C32H28Br2N8O2 (P-1); r2SCAN+rVV10; energy above the hull (EAH): 305 meV per atom; E_coh per atom: 4.98 eV atom⁻¹; ρ: 1.57 g/cm^3
SrH2Cl2 (C2/m); r2SCAN+rVV10; V/N: 23 Å³ per atom
Cs3IF2 (Immm); r2SCAN+rVV10; Bader partial charge averaged over Cs sites: 0.86 e; Bader partial charge averaged over I sites: -0.81 e; Bader partial charge averaged over F sites: -0.89 e
intermetallic PrPdAl (P-62m); DFT (r2SCAN); unscreened intraband plasma energy: 3.27 eV; minimum unscreened ħω_p over polarizations: 2.63 eV; lowest plasmon energy ħω_pl: 13.34 eV; localized surface plasmon resonance quality factor −ε_1/ε_2 at 633 nm: 0.04; percentage of solar radiation absorbed by an opaque slab: 42 %; daylight transmission at 10 nm thickness: 26 %
Sr4MnF10 (I4/m); r2SCAN+U; rigidity modulus: 28.8 GPa; Young's modulus: 77.2 GPa; Poisson coefficient: 0.34; ρ: 4.34 g/cm^3; inverse volume compressibility: 80.7 GPa; A^U: 0.74
Hf2ZrNiPd3As4 (Pm); DFT (r2SCAN); n(Pd 4d) per atom summed over filled states: 9.2; Pd 4d-band center vs. E_F (occupied states): -3.91 eV; n(As 4s) per atom summed over filled states: 1.5; As 4s-band center vs. E_F (occupied states): -12.17 eV; n(As 4p) per atom summed over filled states: 3.7; As 4p-band center vs. E_F (occupied states): -4.28 eV
intermetallic Ca4Pd2Ag5 (P2/m); DFT (r2SCAN); elastic constant C46: 1.9 GPa
CeAm5N6 (C2/m); DFT (r2SCAN); Bader partial charge averaged over Ce sites: 1.87 e; Bader partial charge averaged over Am sites: 1.62 e; Bader partial charge averaged over N sites: -1.66 e